First-principles data

crystal  symmetry  case  method  energy of formation [eV per atom]
Mg₅Tl  R3, #146  -  r²SCAN  0.02
Ca2Ti5O12  P-1  -  r²SCAN  -3.31
Eu₂RhPd  Amm2, #38  -  r²SCAN  -0.52
NiGeTe  P21/c  no spin  r²SCAN  -0.17